Computed values

A Ga atom (bonded to 5 O; 3.83 Å from the defect) at an O vacancy (charge +2; the missing O was bonded to 1 Ga and 2 Zn; nearest metals Zn at 1.9 Å, Zn at 2.0 Å, Ga at 2.2 Å, Zn at 3.3 Å and Ga at 3.5 Å) in underdense amorphous InGaZnO4 of density 5.24 g/cm³ was studied in HSE06 on r2SCAN geometries (remark: such values missed their lab check; a learned potential made the glass), where its ⁷¹Ga quadrupole coupling C_Q (eQV_zz/h) equals 17.0 MHz.
A Ga atom (bonded to 5 O; 3.28 Å from the defect) at interstitial H (charge -1; as H on metal; nearest metals In at 1.9 Å, In at 1.9 Å, Zn at 3.0 Å, Ga at 3.3 Å and In at 3.4 Å) in In-Ga-Zn oxide (amorphous, 2:2:1 metal atomic ratio) was studied in LAK on r2SCAN geometries (remark: such values missed their lab check; a learned potential made the glass; usually not the lowest form at this charge; the sign means little, as η is near 1), where its ⁷¹Ga quadrupole coupling C_Q (eQV_zz/h) equals -18.5 MHz.
A Ga atom (bonded to 4 O at 1.82 to 1.88 Å) (the higher in coupling of 2 such) in amorphous GaZnO_x (Ga/Zn = 5/1) (defect-free, quenched sample 1) was studied in HSE06 on r2SCAN geometries (remark: such values missed their lab check; a learned potential made the glass), where its ⁷¹Ga quadrupole coupling C_Q (eQV_zz/h) equals 17.0 MHz.
Within HSE06 on r2SCAN geometries, a Ga atom (bonded to 5 O; to 6 O without the defect; 3.66 Å from the defect) at an O vacancy holding one H (charge +1; as H on metal; the missing O was bonded to 1 In and 2 Ga; nearest metals Ga at 2.1 Å, Ga at 2.4 Å, In at 2.7 Å, Zn at 3.2 Å and Zn at 3.2 Å) in In-Ga-Zn oxide (amorphous, 2:1:2 metal atomic ratio) (remark: such values missed their lab check; a learned potential made the glass) is found to have a ⁷¹Ga quadrupole coupling C_Q (eQV_zz/h) of -13.8 MHz.
Within r²SCAN, a Ga atom (neighbours O at 1.84, 1.89, 1.96, 2.00 and 2.03 Å; nearest metal Ga at 3.07 Å; 2.43 Å from the defect) at interstitial H (charge +1; as a hydroxyl; nearest metals Ga at 2.3 Å, Ga at 2.4 Å, Ga at 2.5 Å, Ga at 2.8 Å and Ga at 3.4 Å) in amorphous InGaO_x (In/Ga = 1/5) (remark: such values missed their lab check; a learned potential made the glass; includes a lasting rearrangement of the glass) is found to have a ⁷¹Ga quadrupole coupling C_Q (eQV_zz/h) of -17.9 MHz and a ηQ of 0.65.
A Ga atom (bonded to 4 O; 2.76 Å from the defect) at an O vacancy holding two H (charge +2; as one H on metal and a hydroxyl; the missing O was bonded to 3 Ga; nearest metals Ga at 1.8 Å, Ga at 1.9 Å, Ga at 2.2 Å, Ga at 2.8 Å and Ga at 2.9 Å) in Ga2O3 (amorphous) was studied in LAK on r2SCAN geometries (remark: such values missed their lab check; a learned potential made the glass; the sign means little, as η is near 1), where its ⁷¹Ga quadrupole coupling C_Q (eQV_zz/h) equals 22.5 MHz.
Within HSE06 on r2SCAN geometries, a Ga atom (bonded to 5 O; 3.74 Å from the defect) at an O vacancy holding two H (charge +2; as one H on metal and a hydroxyl; the missing O was bonded to 3 In and 1 Ga; nearest metals In at 2.1 Å, Ga at 2.1 Å, In at 2.4 Å, In at 2.6 Å and In at 3.3 Å) in amorphous InGaO_x (In/Ga = 2/1) (remark: such values missed their lab check; a learned potential made the glass) is found to have a ⁷¹Ga quadrupole coupling C_Q (eQV_zz/h) of -14.6 MHz.
A Ga atom (neighbours O at 1.80, 1.84 and 1.93 Å; H at 1.58 Å; nearest metal Zn at 2.95 Å; 1.58 Å from the defect) at an O vacancy holding one H (charge +1; as H on metal; the missing O was bonded to 1 In, 1 Ga and 2 Zn; nearest metals Ga at 1.7 Å, Zn at 2.1 Å, In at 2.5 Å, Zn at 2.8 Å and Zn at 3.5 Å) in In-Ga-Zn oxide (amorphous, 4:2:3 metal atomic ratio) was studied in LAK on r2SCAN geometries (remark: such values missed their lab check; a learned potential made the glass), where its ⁷¹Ga quadrupole coupling C_Q (eQV_zz/h) equals 22.9 MHz and its ηQ equals 0.39.
A Ga atom (neighbours O at 1.83, 1.86, 1.87 and 1.89 Å; nearest metal Ga at 3.09 Å; 2.32 Å from the defect) at interstitial H (charge +1; as a hydroxyl; nearest metals Ga at 2.3 Å, Zn at 2.4 Å, Ga at 3.3 Å, Zn at 3.3 Å and Zn at 3.4 Å) in In-Ga-Zn oxide (amorphous, 1:3:2 metal atomic ratio) was studied in HSE06 on r2SCAN geometries (remark: such values missed their lab check; a learned potential made the glass; the sign means little, as η is near 1), where its ⁷¹Ga quadrupole coupling C_Q (eQV_zz/h) equals -14.6 MHz and its ηQ equals 0.92.
A Ga atom (bonded to 4 O; 3.81 Å from the defect) at an O vacancy holding two H (charge +2; as one H on metal and a hydroxyl; the missing O was bonded to 2 In, 1 Ga and 1 Zn; nearest metals Zn at 2.0 Å, Ga at 2.1 Å, In at 2.5 Å, In at 2.9 Å and Ga at 3.2 Å) in amorphous In-Ga-Zn oxide (In:Ga:Zn = 1:2:1) was studied in HSE06 on r2SCAN geometries (remark: such values missed their lab check; a learned potential made the glass), where its ⁷¹Ga quadrupole coupling C_Q (eQV_zz/h) equals 15.9 MHz.
Within r²SCAN, a Ga atom (bonded to 4 O; 3.97 Å from the defect) at an O vacancy holding two H (charge 0; as two H on metals; the missing O was bonded to 3 Ga; nearest metals Ga at 1.9 Å, Ga at 2.0 Å, Ga at 2.4 Å, Ga at 3.3 Å and Ga at 3.4 Å) in amorphous GaZnO_x (Ga/Zn = 2/1) (remark: such values missed their lab check; a learned potential made the glass) is found to have a ⁷¹Ga quadrupole coupling C_Q (eQV_zz/h) of -24.4 MHz and a ηQ of 0.82.
Within r²SCAN, a Ga atom (bonded to 4 O; 3.40 Å from the defect) at interstitial H (charge +1; as a hydroxyl; nearest metals Ga at 2.6 Å, In at 2.6 Å, In at 2.6 Å, In at 3.0 Å and Zn at 3.2 Å) in amorphous In-Ga-Zn oxide (In:Ga:Zn = 3:1:1) (remark: such values missed their lab check; a learned potential made the glass) is found to have a ⁷¹Ga quadrupole coupling C_Q (eQV_zz/h) of 25.4 MHz and a ηQ of 0.62.
A Ga atom (with a share of the trapped electrons; neighbours O at 1.82, 1.88 and 1.93 Å; nearest metal Ga at 2.35 Å; 4.18 Å from the defect) at interstitial H (charge -1; as a hydroxyl; nearest metals Zn at 2.3 Å, Zn at 2.4 Å, Ga at 2.4 Å, Zn at 2.7 Å and Zn at 2.9 Å) in In-Ga-Zn oxide (amorphous, 1:3:6 metal atomic ratio) was studied in r²SCAN (remark: such values missed their lab check; a learned potential made the glass; metals trap two of the electrons, and in HSE06 such forms are almost never as stable as charge +1), where its ⁷¹Ga quadrupole coupling C_Q (eQV_zz/h) equals -22.0 MHz and its ηQ equals 0.86.
A Ga atom (with a share of the trapped electrons; neighbours O at 1.89, 1.90 and 1.96 Å; nearest metal Zn at 2.52 Å; 1.57 Å from the defect) at an O vacancy (charge 0; the missing O was bonded to 1 Ga and 2 Zn; nearest metals Ga at 1.6 Å, Zn at 1.7 Å, Zn at 2.4 Å, Zn at 2.8 Å and Zn at 2.8 Å) in amorphous GaZnO_x (Ga/Zn = 1/5) was studied in r²SCAN (remark: such values missed their lab check; a learned potential made the glass), where its ⁷¹Ga quadrupole coupling C_Q (eQV_zz/h) equals -17.5 MHz and its ηQ equals 0.41.
Within HSE06 on r2SCAN geometries, a Ga atom (neighbours O at 1.82, 1.86, 1.86 and 1.92 Å; nearest metal Ga at 3.06 Å; 2.2 Å from the defect) at an O vacancy (charge +2; the missing O was bonded to 3 Ga; nearest metals Ga at 2.0 Å, Ga at 2.1 Å, Ga at 2.2 Å, Ga at 2.9 Å and Ga at 3.5 Å) in amorphous In-Ga-Zn oxide (In:Ga:Zn = 1:4:1) (remark: such values missed their lab check; a learned potential made the glass; includes a lasting rearrangement of the glass) is found to have a ⁷¹Ga quadrupole coupling C_Q (eQV_zz/h) of 29.6 MHz and a ηQ of 0.23.
Within r²SCAN, a Ga atom (neighbours O at 1.81, 1.82, 1.87 and 1.93 Å; nearest metal Ga at 2.91 Å; 3.95 Å from the defect) at an O vacancy (charge +2; the missing O was bonded to 4 In; nearest metals In at 2.1 Å, In at 2.2 Å, In at 2.5 Å, In at 2.7 Å and Ga at 3.7 Å) in amorphous InGaO_x (In/Ga = 1/1) (remark: such values missed their lab check; a learned potential made the glass; the sign means little, as η is near 1) is found to have a ⁷¹Ga quadrupole coupling C_Q (eQV_zz/h) of 14.5 MHz and a ηQ of 0.91.